Hf2FeIr2CoGa2 (#115) by DFT-r2SCAN => density of states N(E) averaged over approximately EF ± 0.4 eV 0.230 states/eV per atom, spin polarization around the Fermi energy 17.72 %, largest single-site spin moment (m_max) 1.357 μB